Simulation summary

* amorphous SiO2 surface bearing 4.1 OH groups per nm², reaction OH* + MeSH → SMe* + H2O (MeSH = methanethiol), 1.45 nm² periodic slab model: HSE06-D3(BJ)//r2SCAN+rVV10 (remark: r2SCAN+rVV10 missed its lab check on barriers; one patch of a glass that a learned potential made; the reference surface relaxed to a lower form; the slab has a lower form) ΔE_TS (vs. separated reactants) 1.10 eV